Computed values

We ran DFT (PBEsol) on Hg replacing In (site 1 of 3) in Sc$_{2}$In$_{3}$GaN$_{6}$ in P3m1 (1-in-9 replacement) (remark: doubtful) and found that its substitutional energy is 3.0 eV.

When Sr replacing Ba in Ba$_{2}$IrGaN in P4/mmm (1-in-12 replacement) is calculated with DFT (PBEsol), the substitutional energy is 0.0 eV.

When Na replacing In in InSb (1-in-16 replacement) is calculated with DFT (PBEsol) (remark: doubtful), the substitutional energy is 1.0 eV.

We ran mBEEF on Ge replacing Al (next to 6 Al and 6 Ti) in TiAl$_{2}$ in I4$_{1}$/amd (1-in-16 replacement) (remark: doubtful: it includes the strain energy of another functional's geometry) and found that its substitutional energy is 0.1 eV.

When Bi replacing Te in Ag$_{2}$HgGeS$_{3}$Te in Cm (1-in-4 replacement) is calculated with r2SCAN+D3(BJ) (remark: doubtful: it includes the strain energy of another functional's geometry), the substitutional energy is 0.9 eV.

We ran DFT (r2SCAN) on H replacing O (3-fold site) in a sheet of PdSeO$_{3}$ (1-in-18 replacement) and found that its substitutional energy is 2.3 eV.

When Lu replacing Ca in CaZnHf$_{2}$N$_{4}$ in Cmcm (1-in-4 replacement) is calculated with hybrid DFT (HSE06) (remark: doubtful: it includes the strain energy of another functional's geometry), the substitutional energy is -0.5 eV.

We ran hybrid DFT (HSE06) on Ag replacing Ti in Ti$_{4}$O$_{5}$ in I4/m (1-in-16 replacement) (remark: doubtful: the cell isn't fully relaxed) and found that its substitutional energy is 3.9 eV.

We ran vdW-DF-C09 on O replacing N (site 3 of 3) in Ti$_{4}$Nb$_{2}$CN$_{5}$ in C2/m (1-in-15 replacement) (remark: doubtful: it includes the strain energy of another functional's geometry) and found that its substitutional energy is -1.3 eV.

When Li replacing Zn in CsRb$_{3}$Zn$_{2}$Sn$_{2}$ in Pm (1-in-8 replacement) is calculated with MACE-MPA-0 (machine-learned potential), the substitutional energy is 0.0 eV.

We ran DFT (PBEsol) on Ga replacing Ni in inverse spinel NiFe$_{2}$O$_{4}$ in Imma (1-in-4 replacement) (remark: doubtful) and found that its substitutional energy is -1.4 eV.

When Gd replacing La (18-fold site) in LaCo$_{4}$B in P6/mmm (1-in-6 replacement) is calculated with DFT (r2SCAN), the substitutional energy is -0.7 eV.

We ran AM05 on Co replacing Pt (site 3 of 5) in RuPt$_{12}$Pd$_{3}$ in P4/mmm (1-in-24 replacement) (remark: doubtful: it includes the strain energy of another functional's geometry) and found that its substitutional energy is 0.1 eV.

When Pb replacing Mo in W$_{3}$Mo in C2/m (1-in-8 replacement) is calculated with vdW-DF3-opt2 (remark: doubtful: it includes the strain energy of another functional's geometry), the substitutional energy is 2.8 eV.

When Ag substituting for Pd in SrPdIn4 in P21/m (1 in 4) is calculated with DFT (PBEsol) (remark: doubtful), the substitutional energy is 1.0 eV.

When Ga replacing Ir in CaIrO$_{3}$ in P6$_{3}$22 (1-in-6 replacement) is calculated with DFT (r2SCAN), the substitutional energy is -2.5 eV.